Q: What does GW (G0W0 from r2SCAN) give for GeSiH2Cl6 [Pmc21, No. 26]?
A: The calculated energy gap is 8.38 eV.

Task: estimate the HSE result for Re2TeSe3 [P-1, No. 2].
Answer: calculated energy gap 1.47 eV

Q: What does r2SCAN+rVV10 give for UO3 [P63/mmc]?
A: The calculated energy gap is 1.37 eV.
When UO3 (phase not stated) is measured, the band gap is 2.3 eV.

Q: What does GGA-PBE give for Ca2Pt3O8 [R-3m, No. 166]?
A: The calculated energy gap is 0.41 eV.